Calculations on the reaction O-H* + SiH3(NsBu2) → O-SiH3* + HNsBu2 (first ligand exchange; NsBu2 = di-sec-butylamido) on amorphous SiO2 with 4.1 OH per nm² (1.45 nm² cell) with r2SCAN+rVV10 (remark: not checked against measurements; one patch of a glass that a learned potential made) yield an adsorption energy before reaction (negative if bound) of -1.08 eV, a reaction energy (from the separated reactants to the separated products) of -0.71 eV, a reaction energy (from the separated reactants to the separated products, at the best site found) of -0.82 eV, a reaction energy (from the separated reactants to the adsorbed products, before desorption) of -1.39 eV and a desorption energy of the gaseous product of 0.68 eV.